Simulation summary

* Ni2Si0.75Fe0.25O4 [Fd-3m], random substitutional alloy: r2SCAN+U formation enthalpy -1.86 eV per atom
* tetragonal Hf2CuSb3 [P-4m2]: r2SCAN formation enthalpy -0.40 eV per atom
* tetragonal SrCu2(BO3)2 [I-42m]: r2SCAN formation enthalpy -2.10 eV per atom
* Ba3Al3P5 [R-3c]: r2SCAN+rVV10 formation enthalpy -1.12 eV per atom
* CoPdMnAl [Fm-3m], random substitutional alloy: r2SCAN formation enthalpy -0.55 eV per atom
* Ge0.75Sn0.25Se [Pnma], random alloy: r2SCAN+rVV10 formation enthalpy -0.28 eV per atom
* VxTi1−xO2 (x = 0.75) [Pmma], random substitutional alloy: r2SCAN+U (remark: The cell didn't keep the structure that is given, since the atoms of one kind of site moved 0.11 Å together, so its values are those of a distorted form) formation enthalpy -2.66 eV per atom
* Ti5Se2Te2 [I4/m], random substitutional alloy: r2SCAN formation enthalpy -0.96 eV per atom
* Ge0.875Fe0.125Se2 [I-42d], random alloy: r2SCAN+rVV10 formation enthalpy -0.26 eV per atom
* V0.1Ti0.9O2 [Pnma], random alloy: r2SCAN+U formation enthalpy -3.16 eV per atom
* NbxTa1−xB2 (x = 0.75) [P6/mmm], random substitutional alloy: r2SCAN formation enthalpy -0.74 eV per atom
* MnxZn1−xNi (x = 0.5) [Pm-3m], random substitutional alloy: r2SCAN formation enthalpy -0.26 eV per atom